[r2SCAN+rVV10] rhombohedral TiTa2NbCo8 (R3m), uniaxial [0001] strain of -0.8%: magnetization M = 0.91 μ_B/atom
[HSE06@PBE] monoclinic AuNaTe4 (P2/c), at a pressure of 4 GPa: calculated minimum vertical band gap = 0.937 eV
[GGA-PBEsol] tetragonal BaMnSn2 (I4/mmm): lattice parameter along the a axis = 4.418 angstrom, c-axis length = 24.00 angstrom, ρ = 6.091 g cm⁻³, mean nearest-neighbor separation = 2.975 angstrom
[LDA] tetragonal KAg2BN2 (I4/mmm): volume per atom = 14.0 Å³/atom
[GGA-PBE] RbSnBr3 (Pm-3m), +1% biaxial strain in the (111) plane, other dimensions held: electron effective mass = 0.14 m0
[PET-OMAD-S+D3(BJ) (machine-learned potential)] InGaCdO4 (R3m), +4.5% shear strain between [1-100] and [11-20]: strain-induced change in total energy = 3.265 meV atom⁻¹, τ = 1.865 GPa
[GGA-PBEsol] BaPbZr2O6 (I4mm): lattice parameter along the a axis = 5.891 angstrom, c-axis length = 8.422 angstrom, ρ = 7.078 g cm⁻³, mean nearest-neighbor separation = 2.184 angstrom, shortest bond length from Ba to its first coordination sphere = 2.863 angstrom, longest Ba–X distance (X = first-shell neighbor) = 3.075 angstrom
[GGA-PBE] tetragonal NaLaPb2O6 (I-42m): formation energy = -1.56 eV atom⁻¹
[MACE-MPA-0 (machine-learned potential)] monoclinic ordered MgGe0.5Sn0.5O3 (Cc), under biaxial strain of +1.5% in the (100) plane: volume per atom = 13.4 Å³/atom
[LDA] tetragonal MnFe2Pt9 (P4/mmm): DOS near EF (about ±0.4 eV) = 0.953 states/eV per atom, spin polarization near EF = -21.03 %, maximum atom-resolved spin moment = 3.700 μB
[GGA-PBE] cubic CaY (Pm-3m): C44 = 25.20 GPa, Poisson's ratio (Hill) = 0.303
[AM05] rhombohedral Sn3Si4Ge7 (R3m), R3m ordered phase, 43% dissimilar pairs: volume per atom = 24.8 Å³/atom